First-principles data

Crystal, Theory, Remark, Dissociation enthalpy at 298 K [kJ/mol]
gas-phase reaction [Ge(OiPr)2]2 → 2 Ge(OiPr)2, ωB97M(2)//PBE0-D3(BJ), not checked against measurements, 101.7